Calculated properties

Mo3B2 (space group P4/mbm), (100) surface, 6.0 Å film by PBE => mean distance to the closest neighbouring atom 2.099 angstrom, film thickness t from the outermost nuclear positions 4.721 angstrom, shortest nearest-neighbor distance 1.782 angstrom
LaAu (space group Cmcm), (010) surface, 22.7 Å film by r2SCAN => mean distance to the closest neighbouring atom 3.146 angstrom, film thickness t from the outermost nuclear positions 20.34 angstrom, shortest nearest-neighbor distance 3.088 angstrom
FeYAsS (space group P4/nmm), (100) slab, 6.7 Å thin film by PBE => mean distance to the closest neighbouring atom 2.467 angstrom, film thickness t from the outermost nuclear positions 5.361 angstrom, shortest nearest-neighbor distance 2.275 angstrom
ordered PtGe0.5Si0.5 (space group Pmn21), (100) slab, 3.7 Å thin film by PBE => mean distance to the closest neighbouring atom 2.464 angstrom, film thickness t from the outermost nuclear positions 3.007 angstrom, shortest nearest-neighbor distance 2.426 angstrom